First-principles data

compound & symmetry & functional & figure of merit zT at 900 K and optimal hole doping, with κl scaled from its 300 K value \\
\hline
InS6Sc3 & No. 146 & derived from AMSET without the carriers' screening of phonons (r2SCAN's bands fitted to HSE06's, with spin-orbit coupling), and from the phonons' Boltzmann equation (r2SCAN) & 0.413 \\
N2SrTi & No. 129 & derived from AMSET without the carriers' screening of phonons (r2SCAN's bands fitted to HSE06's, with spin-orbit coupling), and from the phonons' Boltzmann equation (r2SCAN) & 0.497 \\
ZrI2 & R3m & derived from AMSET without the carriers' screening of phonons (r2SCAN's bands fitted to HSE06's, with spin-orbit coupling), and from the phonons' Boltzmann equation (r2SCAN+rVV10) & 1.564 \\
Be2MgTe3 & No. 9 & derived from AMSET without the carriers' screening of phonons (r2SCAN's bands fitted to HSE06's, with spin-orbit coupling), and from the phonons' Boltzmann equation (r2SCAN+rVV10) & 0.273 \\